Simulation summary

Calculations on P on Si's site next to Y on Hf's site in HfSiO4 in I41/amd (charge -1, spin 1/2, about C1 symmetry) with DFT-HSE06 (remark: this charge is never the stable one) yield a total net spin on hafnium atoms of 0.03 electrons, a total net spin on oxygen atoms of 0.47 electrons, a total net spin on phosphorus atoms of 0.48 electrons, a total net spin on silicon atoms of 0.01 electrons and a total net spin on yttrium atoms of 0.00 electrons.
Calculations on Cd on Al's site in wurtzite AlN in P63mc (charge +1, spin 1, about C1 symmetry, nucleus: Al with 4 N at 1.87 to 1.91 Å, 1.91 Å from the atom with the most spin) with DFT-HSE06 (remark: the isotropic part lacks core polarization) yield a ²⁷Al Fermi contact coupling A_iso of -11.2 MHz and a b(²⁷Al) = (A∥ − A_iso)/2 of 0.48 MHz.
With DFT-HSE06, we obtain for a pair made of oxygen-site carbon and hafnium-site tungsten (C_O–W_Hf) in monoclinic hafnium(IV) oxide (charge -1, spin 1/2, on the O site with 4 Hf at a mean 2.20 Å, about C1 symmetry, nucleus: O with 3 Hf at 2.06 to 2.10 Å and 1 W at 2.71 Å, 2.71 Å from the atom with the most spin) a smallest-magnitude principal value of the ¹⁷O hyperfine tensor of -15.8 MHz, an intermediate-magnitude principal value of the ¹⁷O hyperfine tensor of -15.9 MHz, a ¹⁷O principal hyperfine coupling constant (largest in magnitude) of -27.2 MHz and a core contribution to the ¹⁷O Fermi contact term of 2.67 MHz.
Calculations on an O atom (bonded to 3 In; 3.58 Å from the defect) at an O vacancy with one H 2.9 Å away (charge -1; as H on metal; the missing O was bonded to 2 In, 1 Ga and 1 Zn; the metals nearest to the vacant site are Ga at 1.6 Å, In at 1.9 Å, Zn at 2.3 Å, In at 2.3 Å and Zn at 3.0 Å) in amorphous In-Ga-Zn oxide (In:Ga:Zn = 2:1:1) with DFT-r2SCAN (remark: not checked against measurements; a learned potential made the glass; it may ionize in a larger cell; metals trap two of the electrons, and in HSE06 such forms are almost never as stable as charge +1; without the cell's charged background, about 0.2 eV higher per unit of positive charge; with the core hole its sign may differ) yield an O 1s binding energy shift without final-state effects, relative to the O average in the defect-free film of -0.61 eV and an initial-state O 1s core-level shift (CLS) from the same atom's binding energy in the pristine structure of -0.17 eV.